DFT results

Calculations on Nd$_{2}$Ge$_{3}$O$_{9}$ (space group #2) with r²SCAN (remark: or more) yield a hole effective mass in the heaviest direction of 50 m0. Calculations on the (103) surface of BeGaAlGeN$_{4}$ (space group #82) with r²SCAN (remark: may be polar) yield a γ$_{surf}$ of 2.84 J m-2.